Formula & System & Theory & Remark & Result \\
\hline
an isolated pair of neutral Xe and W atoms & lowest electronic state found, relative to the separate atoms & scalar-relativistic ωB97M-V & not checked against measurements; lacks spin-orbit coupling, which matters here & energy relative to the separated atoms at R = 1.2 Å 141.7 eV; energy relative to the separated atoms at R = 1.3 Å 96.96 eV; energy relative to the separated atoms at R = 1.4 Å 66.20 eV; energy relative to the separated atoms at R = 1.5 Å 44.86 eV; energy relative to the separated atoms at R = 1.6 Å 30.39 eV; energy relative to the separated atoms at R = 1.8 Å 13.93 eV \\
amorphous multicomponent oxide with In, Ga and Zn cations in a mole ratio of 1:4:1 & O atom (of a hydroxyl; neighbours Ga at 1.94 Å (which has 4 O), Zn at 2.04 Å (4 O); H at 0.970 Å; 0.97 Å from the defect) at interstitial H (charge +1; as a hydroxyl; nearest metals Ga at 2.5 Å, Zn at 2.5 Å, In at 3.0 Å, Ga at 3.4 Å and In at 3.4 Å) & r2SCAN ΔSCF & a learned potential made the glass; without the cell's charged background, about 0.2 eV higher per unit of positive charge & oxygen 1s core-level binding energy minus its mean value in the film without defects 1.79 eV \\